First-principles data

* V2TiSi2C5 (P3m1, #156), (0001) in-plane biaxial strain of +1%: r2SCAN lattice constant a 3.182 Å, lattice constant c 13.09 Å, density 3.849 g/cm³, mean distance to the nearest neighbour 1.921 Å, shortest distance from C to its first shell of neighbours 1.858 Å, longest distance from C to its first shell of neighbours 2.098 Å
* BaMgIn3 (I-4m2, #119), at 2 GPa: MN15-L calculated band gap 0.00 eV
* Ca3Sn2O7 (I4/mmm, #139), in the Ca3V2O7 lattice: GW (G0W0@r2SCAN) calculated smallest direct gap 7.300 eV
* TiPt3Cu2 (Cmmm, #65): LDA formation energy -0.58 eV per atom